First-principles data

rhombohedral K$_{3}$Bi$_{3}$TiS$_{8}$ (R$\bar{3}$m, #166)
functional: r2SCAN+rVV10
formation energy from the elements: -1.04 eV/atom

tetragonal Pd$_{12}$In$_{3}$Sn (P4/mmm, #123)
functional: r2SCAN
formation energy from the elements: -0.48 eV/atom

tetragonal HfTa$_{2}$Mo$_{3}$ (P4/mmm, #123)
functional: r2SCAN
formation energy from the elements: -0.11 eV/atom

orthorhombic AuZn$_{4}$Ga (Imma, #74)
functional: r2SCAN
formation energy from the elements: -0.07 eV/atom

trigonal Cs$_{3}$NaCa$_{2}$F$_{9}$ (P$\bar{3}$m1, #164)
functional: r2SCAN
formation energy from the elements: -3.25 eV/atom

triclinic C$_{6}$H$_{5}$IN$_{2}$O$_{2}$ (P$\bar{1}$, #2)
functional: r2SCAN+rVV10
formation energy from the elements: -0.07 eV/atom

tetragonal Mg$_{2}$RhAu$_{4}$ (I4/mmm, #139)
functional: r2SCAN
formation energy from the elements: -0.40 eV/atom

monoclinic Sn$_{3}$Br$_{5}$F (C2/m, #12)
functional: r2SCAN+rVV10
formation energy from the elements: -0.98 eV/atom

rhombohedral CrTi$_{3}$(PO$_{4}$)$_{6}$ (R3, #146)
functional: r2SCAN
formation energy from the elements: -2.51 eV/atom

Na2U(PO4)2 (P-3)
functional: r2SCAN+U
formation energy from the elements: -2.80 eV/atom

cubic Ba$_{2}$CrPuO$_{6}$ (Fm$\bar{3}$m, #225)
functional: r2SCAN+U
formation energy from the elements: -3.02 eV/atom

filled skutterudite LaCo$_{4}$P$_{12}$
functional: r2SCAN
formation energy from the elements: -0.56 eV/atom